NiAu2 in I4/mmm
functional: DFT (PBEsol)
remark: without LO-TO splitting
highest zone-center phonon frequency: 219 cm⁻¹

BaZn2MgSi2O8 in P-3
functional: r2SCAN meta-GGA
lowest optical phonon at the zone centre (negative if imaginary): 113.8 cm⁻¹